rSCAN gives Fe2Co21B6 (space group Fm-3m) a mean density of states in a window of roughly ±0.4 eV centred on EF of 0.923 states/eV per atom, a spin polarisation of the electronic states near the Fermi level of -60.03 % and a maximum spin magnetic moment on a single atom of 3.096 μB. r2SCAN+rVV10 predicts that HfZr2NbO8 (space group R-3m) (remark: doubtful) has a mean density of states in a window of roughly ±0.4 eV centred on EF of 0.322 states/eV per atom. DFT-PBE gives Ti6AlSiC4 (space group P-6m2) (under uniaxial strain of -1% in the [1-100] direction) a mean density of states in a window of roughly ±0.4 eV centred on EF of 0.325 states/eV per atom, an energy difference ΔE with respect to the unstrained lattice of 1.317 meV per atom and a tension-positive uniaxial stress of -3.264 GPa. DFT-PBEsol gives Rh3PtNi2Al6 (space group P4mm) (biaxial ε∥ = -0.75%, (001) plane) a mean density of states in a window of roughly ±0.4 eV centred on EF of 0.381 states/eV per atom, an energy difference ΔE with respect to the unstrained lattice of 0.416 meV per atom and an average in-plane normal stress (+ tensile, − compressive) of -0.821 GPa. DFT-PBE gives Ti7NiSi8 (space group Pm) (-2.25% biaxial strain in the (001) plane) a mean density of states in a window of roughly ±0.4 eV centred on EF of 0.526 states/eV per atom, an energy difference ΔE with respect to the unstrained lattice of 11.33 meV per atom and an average in-plane normal stress (+ tensile, − compressive) of -6.013 GPa. DFT-r2SCAN predicts that W2MoSe9 (space group Cmmm) has a mean density of states in a window of roughly ±0.4 eV centred on EF of 0.708 states/eV per atom. DFT-PBEsol gives MgCo3Ni3Sn6 (space group Cmm2) (biaxial ε∥ = +0.8%, (001) plane) a mean density of states in a window of roughly ±0.4 eV centred on EF of 0.603 states/eV per atom, a spin polarisation of the electronic states near the Fermi level of -7.21 %, a maximum spin magnetic moment on a single atom of 0.475 μB, an energy difference ΔE with respect to the unstrained lattice of 1.467 meV per atom and an average in-plane normal stress (+ tensile, − compressive) of 1.954 GPa. AM05 gives Pb3Si3N8 (space group C2) (remark: doubtful) a mean density of states in a window of roughly ±0.4 eV centred on EF of 0.046 states/eV per atom. DFT-PBEsol predicts that YBi2 (space group Cmce) (same cell size and shape as LaBi2) has a mean density of states in a window of roughly ±0.4 eV centred on EF of 0.471 states/eV per atom. DFT-PBE predicts that TiTaW2Co12 (space group Amm2) (biaxial ε∥ = -0.75%, (001) plane) has a mean density of states in a window of roughly ±0.4 eV centred on EF of 0.920 states/eV per atom. DFT-PBE predicts that Fe3Co3S8 (space group R-3m) ((0001) biaxial strain, ε∥ = +3%, ε⊥ = 0) (remark: doubtful) has a mean density of states in a window of roughly ±0.4 eV centred on EF of 0.915 states/eV per atom, a spin polarisation of the electronic states near the Fermi level of -22.18 %, a maximum spin magnetic moment on a single atom of 1.766 μB, an energy difference ΔE with respect to the unstrained lattice of 18.27 meV per atom and an average in-plane normal stress (+ tensile, − compressive) of 6.183 GPa. DFT-PBEsol predicts that Ti3TaAl8 (space group Imm2) (biaxial ε∥ = -2%, (010) plane) has a mean density of states in a window of roughly ±0.4 eV centred on EF of 0.463 states/eV per atom, an energy difference ΔE with respect to the unstrained lattice of 10.16 meV per atom and an average in-plane normal stress (+ tensile, − compressive) of -5.186 GPa. DFT-r2SCAN predicts that Pt2Ge (space group Pnma) has a mean density of states in a window of roughly ±0.4 eV centred on EF of 0.223 states/eV per atom. DFT (LDA) predicts that HfZrAs4 (space group Pmn21) (biaxial ε∥ = +3%, (100) plane) has a mean density of states in a window of roughly ±0.4 eV centred on EF of 0.182 states/eV per atom, an energy difference ΔE with respect to the unstrained lattice of 23.47 meV per atom and an average in-plane normal stress (+ tensile, − compressive) of 6.852 GPa. vdW-DF-C09 predicts that NbWMo2S8 (space group Pmm2) has a mean density of states in a window of roughly ±0.4 eV centred on EF of 0.243 states/eV per atom. AM05 predicts that ZrTi7N8 (space group C2/m) (biaxial ε∥ = -1%, (001) plane) has a mean density of states in a window of roughly ±0.4 eV centred on EF of 0.396 states/eV per atom. DFT-PBEsol predicts that TaNbO4 (space group P21/c) (+1.2% biaxial strain in the (100) plane) has a mean density of states in a window of roughly ±0.4 eV centred on EF of 0.426 states/eV per atom, an energy difference ΔE with respect to the unstrained lattice of 3.713 meV per atom and an average in-plane normal stress (+ tensile, − compressive) of 4.821 GPa. WC predicts that IrCo2 (space group Immm) (biaxial ε∥ = +4.5%, (010) plane) has a mean density of states in a window of roughly ±0.4 eV centred on EF of 1.488 states/eV per atom and a maximum spin magnetic moment on a single atom of 1.588 μB. DFT-PBE predicts that ZrRuP (space group Pnma) (ε = +1% along [001], all other strain components zero) has a mean density of states in a window of roughly ±0.4 eV centred on EF of 0.566 states/eV per atom. DFT-PBEsol predicts that TaNbN2 (space group P3m1) has a mean density of states in a window of roughly ±0.4 eV centred on EF of 0.300 states/eV per atom. r2SCAN+rVV10 predicts that Cu3O2Se (space group P-6m2) (P = 5 GPa) has a mean density of states in a window of roughly ±0.4 eV centred on EF of 0.486 states/eV per atom. PBE+D3(BJ) predicts that Sn2Se3Te (space group Pmn21) has a mean density of states in a window of roughly ±0.4 eV centred on EF of 0.244 states/eV per atom. DFT-PBEsol predicts that HfZr2Ti3N6 (space group Cm) (biaxial ε∥ = +3%, (001) plane) has a mean density of states in a window of roughly ±0.4 eV centred on EF of 0.396 states/eV per atom, an energy difference ΔE with respect to the unstrained lattice of 32.79 meV per atom and an average in-plane normal stress (+ tensile, − compressive) of 15.81 GPa. PBE+D3(BJ) predicts that TaTi3Se8 (space group P-3m1) has a mean density of states in a window of roughly ±0.4 eV centred on EF of 0.376 states/eV per atom.